{"formula": "AgPdF4", "sg": "C2/m", "xc": "DFT-HSE06", "calculated smallest direct gap [eV]": 1.53}
{"formula": "chalcopyrite CuInS2", "sg": "I-42d", "xc": "DFT-r2SCAN", "B_0 [GPa]": 74, "experimental value": "bulk modulus = 71.1 GPa (chalcopyrite)"}
{"formula": "CaGaO(BO3)", "sg": "Ccc2", "xc": "DFT-r2SCAN", "r2SCAN-calculated ε_inf": 2.71}
{"formula": "Mg8Sc15AlO32", "sg": "R-3m", "xc": "PBE0", "total (electronic + ionic) dielectric constant": 12.8}
{"formula": "Li2Ta4O11(01-12) surface", "sg": "R-3c", "xc": "DFT-r2SCAN", "H2O adsorption energy (ΔE_ads) at a cationic metal or metalloid center [eV]": -1.31, "NH3 adsorption energy (ΔE_ads) at a cationic metal or metalloid center [eV]": -1.45, "ΔΔE_ads(H2O − NH3) at a metal/metalloid ion site [eV]": 0.15}
{"formula": "ScGe2 (scandium digermanide)", "sg": "Cmcm", "xc": "RPBE", "remark": "−0.13 eV on another face", "ΔE_H (RPBE) [eV]": 0.17}
{"formula": "CuZnGaTe3", "sg": "Cm", "xc": "DFT-HSE06", "ΔH_f [eV atom⁻¹]": -0.48}
{"formula": "Ti2GaC MAX phase", "sg": "P63/mmc", "xc": "DFT-HSE06", "calculated E_g [eV]": 0.00}
{"formula": "Rb2Zn3S4", "sg": "Ibam", "xc": "DFT-r2SCAN", "calculated density [g/cm³]": 3.81, "decomposition energy (negative if stable) [meV atom⁻¹]": -25, "crystal binding energy relative to isolated atoms [eV atom⁻¹]": 3.13}
{"formula": "CdSb2Se4", "sg": "C2/m", "xc": "DFT-r2SCAN", "ΔH_f [eV atom⁻¹]": -0.41}
{"formula": "monoclinic potassium hexafluoroyttrate", "xc": "HSEsol", "calculated smallest direct gap [eV]": 8.84, "calculated density [g/cm³]": 2.92, "decomposition energy (negative if stable) [meV atom⁻¹]": 14}
{"formula": "TlAs3O8", "sg": "P-3", "xc": "DFT-HSE06", "average volume per atom [Å3/atom]": 15.2}